Calculated properties

CdZnSe2 (space group P3m1), (11-20) surface, 8.3 Å film
functional: PBEsol
E_vac − E_CBM: 4.08 eV

W2MoS8O (space group Cmmm)
functional: PBEsol
ρ: 3.901 g cm⁻³
average distance from each atom to its closest neighbor: 2.265 Å
lattice parameter a: 9.064 Å
cell length b: 15.61 Å
unit-cell parameter c: 4.430 Å
average distance between O and its 2 nearest neighbours: 2.215 Å

HgCd2STe2 (space group P3m1), Bi substituting for Te (next to 1 Cd and 3 Hg), 1 in 8
functional: r²SCAN
substitutional energy: 1.29 eV

KCrP2S7 (space group C2)
functional: r²SCAN
largest on-site spin moment: 2.720 μB